Calculated properties

compound, case, method, net adsorbate charge (Bader partitioning of the electron density) [e], adsorption-induced work function shift Δφ [eV], maximum harmonic vibrational wavenumber of the adsorbate [cm-1]
HCOO adsorbed on Ir(211) with a precoverage of 9.1 CO nm⁻², periodic surface cell of 1.09 square nanometres, rev-vdW-DF2, -0.47, -0.19, 2971